Simulation summary

According to r²SCAN, benitoite-type BaSi4O9 has a lattice constant a of 6.512 Å and a unit-cell edge length c of 9.383 Å.
According to HISS, the (0 0 1) surface of Pd-Au-In compound Pd8AuIn2 (Immm) (6.0 Å thick film) has a computed bandgap energy of 0.00 eV.
According to HSE06, Zn substituting for Li (site 2 of 2) in Li3AlGa2O6 (lithium aluminum gallium oxide) (C2/m) (sublattice concentration 1/12) has a computed largest gap near EF of 5.420 eV and a computed electronic gap between occupied and empty levels of 0.000 eV.
At the PBEsol level, a neutral O monovacancy (4-fold site) in Ba2LuBiO6 (barium lutetium bismuth oxide) (C2/m) (pure-element reservoirs, 30-atom supercell) shows an energy of formation of 2.57 eV.
According to HSE06, a neutral Sn monovacancy (next to 4 Au and 2 Cu) in Au-Cu-In-Sn compound Au4CuInSn6 (P1) (cell size N_atoms = 24) has a D(E) averaged from about 0.4 eV below to about 0.4 eV above EF of 0.356 states/eV per atom.
At the PET-OMat-S (machine-learned potential) level, the Nb-Fe-In compound NbFe2In (Fm-3m) shows an isotropic shear modulus μ (Hill approximation) of 92.57 GPa, an E_VRH of 237.1 GPa, an elastic stiffness coefficient c11 of 292.0 GPa, an elastic stiffness coefficient c12 of 124.4 GPa, an elastic stiffness coefficient c44 of 98.94 GPa and a ν (Hill average) of 0.281.
At the PBEsol level, FeAlGe (iron aluminum germanide) (I4mm) shows a D(E) averaged from about 0.4 eV below to about 0.4 eV above EF of 0.331 states/eV per atom, a spin polarization near the Fermi level of 17.10 % and a maximum atom-resolved spin moment of 1.123 μ_B.
At the PBEsol level, Na substituting for Sc in CrB-type ScSi (Cmcm) (1 in 14) shows a substitutional energy of 2.60 eV.
According to LDA, S substituting for Se (site 2 of 4) in Mo3VSe8 (Pmm2) (12.5% S) has a D(E) averaged from about 0.4 eV below to about 0.4 eV above EF of 0.333 states/eV per atom.
According to LDA, the (001) surface of MoNi2 (I4/mmm) (16.1 Å film) has a D(E) averaged from about 0.2 eV below to about 0.2 eV above EF of 1.056 states/eV per atom.
According to r²SCAN, Zn3SSe2 (Cm) has a lattice constant a of 14.62 Å, a unit cell dimension b of 3.935 Å and a unit-cell edge length c of 9.391 Å.
According to r²SCAN, the (0 0 1) surface of Ba-Pd-In compound BaPdIn (P213) (10.7 Å thick film) has an average distance from each atom to its closest neighbor of 2.802 Å, a distance between the top and bottom atomic planes of the slab of 9.068 Å and a minimum interatomic distance of 2.585 Å.
At the HSE12s level, Ge3As2P (C2/m) shows a computed Eg (direct) of 1.102 eV and a mh* (harmonic average over directions) of 0.306 m_e.
At the HSE06 level, the (1 0 0) surface of Sr-Rh-Ga compound SrRh2Ga2 (P4/nmm) (8.7 Å thick film) (remark: doubtful: it includes the strain energy of another functional's geometry) shows a surface energy γ of 1.17 J/m².
According to r2SCAN+D3(BJ), the (1 1 0) surface of CdBiS2Cl (C2/m) (11.3 Å thick film) has an E_vac − E_CBM of 3.83 eV.
According to HSE06, the (0 1 0) surface of In2ZrF6 (indium zirconium fluoride) (C2/m) (11.6 Å thick film) has a computed Eg (direct) of 4.122 eV.
According to PBEsol, CsLaTeS (P1) (remark: doubtful) has an electron effective mass of 0.57 m_e.
According to MACE-MPA-0 (machine-learned potential), Cu substituting for Mg in Mg2PdZn5 (I4/mmm) (1 in 8) has a substitutional energy of 0.27 eV.
At the r2SCAN+rVV10 level, a neutral Te vacancy in Ba2SeTe (P4/mmm) (32-atom cell) (remark: doubtful) shows a total spin magnetic moment of the cell of 0.222 μ_B and a maximum atom-resolved spin moment of 0.006 μ_B.
At the r²SCAN level, SrS3 (strontium sulfide) (P-421m) shows an electron effective mass of 0.65 m_e.
At the TM level, Ca2Ag3AuGe2S4Se4 (P2) (remark: doubtful: it includes the strain energy of another functional's geometry) shows a formation energy from the elements of -0.62 eV/atom.
At the r²SCAN level, Hf substituting for Y in YAlGe (yttrium aluminum germanide) (I4/mmm) (sublattice concentration 1/10) shows a D(E) averaged from about 0.4 eV below to about 0.4 eV above EF of 0.389 states/eV per atom.
At the r²SCAN level, Hf2ZrRhAu2Al3 (Amm2) shows a lattice constant a of 4.104 Å, a unit cell dimension b of 11.67 Å, a unit-cell edge length c of 6.695 Å, a ρ_calc of 10.63 g/cm3, an average distance from each atom to its closest neighbor of 2.651 Å and a minimum interatomic distance of 2.590 Å.
According to PBEsol, Hf substituting for Mo in beta-MoB2 (R-3m) (1 in 8) has a substitutional energy of -0.69 eV.